Simulation summary

compound & case & functional & remark & result \\
\hline
α-cristobalite SiO2(101) with 4.9 single silanols per nm² & band of the O-H stretch of weakly hydrogen-bonded OH bonded to Si (one mode per cell) at the reacting site before the step Y-O-H* + HfCl4 → Y-O-HfCl3* + HCl (earlier: YCp3 binds at O-H and loses Cp as CpH, then H2O replaces the grafted group's Cp with OH, releasing CpH (twice)), 1.6 nm² cell & DFT (PBEsol) & one OH had gained or lost an atom beforehand, which the equation doesn't show & average bond length for the stretching mode 0.986 angstrom \\
otherwise H-terminated Si(110) & band of the As-H stretch of AsH2 bonded to Ge (one mode per cell) at the reacting site after the step AsH3(g) → AsH2* + H* (at two bonded surface atoms (bare Ge and bare Ge)), 1.3 nm² supercell & r²SCAN+rVV10 & the product may have lower forms & average bond length for the stretching mode 1.515 angstrom; Cartesian spring constant between the bonded atoms along the internuclear axis 17.2 eV/Å² \\